Calculated properties

H-terminated Si(100)-(2×1) (one H per dimer atom), recoil ejection of Si from the surface, kick along the outward normal to the Si atom, which has 4 Si-Si bonds to the surface and lies 2.61 Å below the highest atom, 1.18 nm² cell at 0 K, one trajectory after a recoil of 12.36 eV by r²SCAN molecular dynamics => force pulling the Si back (at 5.97 fs) 5.20 eV/Å, force pulling the Si back (at 12.64 fs) 4.56 eV/Å, force pulling the Si back (at 18.95 fs) 2.65 eV/Å, force pulling the Si back (at 27.7 fs) 1.66 eV/Å, force pulling the Si back (at 36.4 fs) 1.42 eV/Å, force pulling the Si back (at 46.03 fs) 1.77 eV/Å